Calculated properties

the reaction MoH(EtCp)* → MoH* + (EtCp)* on Mo(110) was studied in rev-vdW-DF2 (remark: the saddle has no imaginary mode on a rigid slab), where its Mo-C bond length in the transition state (breaking bond) equals 3.32 Å, its net adsorbate charge at the transition state from Bader analysis equals -1.42 e and its ZPE(TS) − ZPE(reactant state) equals 0.03 eV.